Simulation summary

At the RPBE on rescaled PBEsol geometries level, the step running along [01-1] that results from misorientation towards (111) on the (211) surface of W (tungsten) [Im-3m] (no reconstruction, monolayer-high, from the (855) vicinal surface with 11.8 Å wide terraces) (remark: such dipoles came out smaller than the few measured ones) shows a step dipole moment per repeat unit (positive when it reduces the work function) of 0.158 D.
According to DFT-PBEsol, the step running along [-12-10] that results from misorientation towards (0001) on the (10-11) surface of Co (cobalt) [P6_3/mmc] (vicinal surface: (30-34), unreconstructed, step height: one layer, terrace width: 14.5 Å, terrace termination: short d12, edge termination: 2nd lowest PBEsol energy, min. CN: 7 (Co)) (remark: such dipoles came out smaller than the few measured ones) has a step dipole moment per repeat unit (positive when it reduces the work function) of 0.117 D.